Simulation summary

With r2SCAN+rVV10, we obtain for Cr$_{15}$Ta$_{16}$MoO$_{88}$ (R3m) an energy of formation of -2.39 eV per atom.

Calculations on NaSi2N3 (Cmc21) with r2SCAN+rVV10 yield an energy of formation of -1.27 eV per atom.

Calculations on the (013) surface of SrRhSi2 (P21/m) with r²SCAN yield a surface energy of 1.02 J/m².

Calculations on SnBr$_{2}$F$_{2}$ (C2/c) with HSE06 yield a calculated least direct gap of 3.43 eV and a calculated band gap with spin-orbit coupling of 3.18 eV.

With HSEsol, we obtain for Mg$_{8}$Cd$_{8}$OTe$_{8}$Se$_{7}$ (P1) a net moment of 0.00 μB per atom.

With r²SCAN, we obtain for the (332) face of Nb$_{4}$GaB (P4/mcc) a surface energy of 2.69 J/m².

Calculations on the (041) face of Zr$_{4}$N (Cmce) with GGA-PBEsol yield a work function of 3.84 eV.

With r²SCAN, we obtain for Sc5P4Se (I4/m) an energy of formation of -1.78 eV per atom.

Calculations on Ho2Au2In (P4/mbm) with r²SCAN yield a density of 12.18 g/cm³, an energy above competing phases of -13 meV/atom and a states at Fermi level of 0.58 per eV per atom.

With r²SCAN, we obtain for Ba$_{3}$AlSb$_{3}$ (Cmce) a density of 4.87 g/cm³, an energy above competing phases of -38 meV/atom and a cohesive energy of 3.62 eV/atom. Experiment gives Ba3AlSb3 (Cmce) a density of 4.998 g/cm³ (orthorhombic, X-ray density).

With r2SCAN+rVV10, we obtain for the (010) face of Cu$_{2}$SnSe$_{2}$S (Cmc2$_{1}$) a surface energy of 0.46 J/m².

With r²SCAN, we obtain for NiPt$_{2}$ (I4/mmm) a volume of 13.9 Å³ per atom.

With r2SCANh, we obtain for Cu$_{8}$ScIn$_{7}$Se$_{8}$S$_{8}$ (C2) an energy of formation of -0.73 eV per atom.

With r²SCAN, we obtain for Ca$_{3}$AlAs$_{3}$ (Pnma) an energy of formation of -1.27 eV per atom.

With r²SCAN, we obtain for a neutral Cd vacancy defect (VCd) in Cd$_{4}$ZnTe$_{5}$ (R3m) (Cd-rich) a defect formation energy of 2.69 eV.

Calculations on BaSnS$_{3}$ (Pnma) with HSE06+D3 yield an energy of formation of -1.39 eV per atom.

With r²SCAN, we obtain for the (110) face of Gd$_{3}$YTa$_{12}$O$_{36}$ (Cm) a surface energy of 1.29 J/m².

Calculations on ScCrGe$_{2}$ (Pbam) with r2SCAN+rVV10 yield a net moment of 0.00 μB per atom.

Calculations on FeTi$_{15}$S$_{32}$ (C2) with r²SCAN yield a largest atomic moment of 3.24 μB, a magnetisation of 0.00 T, a size of the spin polarisation at Fermi level of 0.00 % and a lead of parallel spins over the best other order of -6 meV per magnetic atom.

With r2SCAN+D4, we obtain for silicon monoselenide (SiSe) (Cmc2$_{1}$) a barrier to sliding of 4.40 meV/Å² and a barrier to sliding, at the harder gap if there are two of 4.40 meV/Å².

With r²SCAN, we obtain for the (221) face of Nb$_{6}$IrGa (Pm$\bar{3}$) a surface energy of 2.58 J/m².

Calculations on tetravanadium heptoxide (V$_{4}$O$_{7}$) (P$\bar{1}$) with r2SCAN+U yield a free energy of adsorbed OH of 0.49 eV, an overpotential of oxygen evolution of 1.87 V and a free energy of the step from OH to O of 0.42 eV.

With r²SCAN, we obtain for LiB$_{6}$C (Amm2) a net moment of 0.00 μB per atom.

With HSE06, we obtain for LiGeTaO5 (C2/c) a calculated band gap of 5.52 eV.